Calculated properties

A substitutional Co impurity at the Pt site (Co_Pt) (site 2 of 3) in monoclinic Pt3PdSi4 (space group Pm, monoclinic) (+1.5% biaxial strain in the (010) plane (indexed on the ordered cell), 8.33% Co doping) was studied in LDA, where its density of states within about 0.4 eV of the Fermi energy equals 0.262 states/eV per atom.